In2O3 in the amorphous state, O atom (bonded to 4 In; 3.45 Å from the defect) at interstitial H (charge -1; as a hydroxyl; nearest metals In at 2.6 Å, In at 2.7 Å, In at 2.7 Å, In at 2.8 Å and In at 2.9 Å) / HSE06 on r²SCAN geometries (remark: such values missed their lab check; a learned potential made the glass; it may ionize in a larger cell; metals trap two of the electrons, and in HSE06 such forms are almost never as stable as charge +1) / quadrupole coupling C_Q of ¹⁷O: 2.48 MHz
InGaZnO4 in the amorphous state, O atom (bonded to 2 In and 1 Ga; 3.16 Å from the defect) at an O vacancy holding two H (charge +2; as one H on metal and a hydroxyl; the missing O was bonded to 1 In, 1 Ga and 1 Zn; nearest metals Zn at 1.9 Å, Ga at 2.0 Å, In at 2.5 Å, Ga at 2.7 Å and Ga at 3.1 Å) / LAK on r²SCAN geometries (remark: such values missed their lab check; a learned potential made the glass) / quadrupole coupling C_Q of ¹⁷O: 5.14 MHz